Calculated properties

compound	space group	case	functional	remark	result
LaPtAs	I41md	(110)-plane biaxial strain: +1.5%	r2SCAN meta-GGA	-	a-axis lattice constant 4.244 Å; lattice parameter c 15.39 Å; mass per unit volume 9.806 g/cm3; average nearest-neighbor distance 2.732 Å; minimum first-shell distance around La 3.211 Å; first-shell La bond distance (max.) 3.350 Å
Ir3Ga2Al	P4/mmm	+1.5% equibiaxial strain in (001), other strain components zero	DFT (PBEsol)	doubtful: the average over energy may be far from the value at the Fermi level itself, and can even change the other way	mean density of states in a window of roughly ±0.2 eV centred on E_F 0.436 states/eV per atom